Calculated properties

3C-silicon carbide, Br diffusing interstitially, 1- charge state; RPA+ on r2SCAN's orbitals (remark: The final single points moved r2SCAN's barrier by -0.14 eV, so it depends on the k-points, or on which electronic state a run finds; r2SCAN's gap at that k-point is only 0.42 eV in one structure, and the RPA is unsure at small gaps; this method missed its lab check); migration barrier (in all three dimensions): 1.21 eV